DFT results

Formula & Case & Theory & Remark & XPS chemical shift of Zr 3d5/2 from the substrate component [eV] \\
\hline
clean m-ZrO$_2$(-111) & surface Zr atom (bonded to 6 O, and to F of the adsorbate; 1.1 Å below the adsorbate-free surface's top heavy atom) beside intact adsorbed CHF3, surface concentration Γ = 0.75 nm⁻² & HSE06 ΔSCF on r2SCAN+rVV10 geometries & its lab check passed, but had no case like this; less sure for a transition metal in a compound & 0.23 \\